Calculations on Rh2InAs (P21/c) with r²SCAN yield a ΔE$_f$ of -0.54 eV/atom.
With r2SCAN+rVV10, we obtain for the (10$\bar{1}$0) facet of intermetallic Sc$_3$Nb$_2$Bi$_3$ (P6$_3$/mcm, hexagonal) an electron work function of 3.55 eV.
Calculations on TlSc$_8$Se$_3$S$_9$ (Pm, monoclinic) with r²SCAN yield a magnetization M of 0.00 μ_B/atom.
With r2SCAN+rVV10, we obtain for BiAs (bismuth arsenide) (R$\bar{3}$c, rhombohedral) a ΔE$_f$ of 0.05 eV/atom.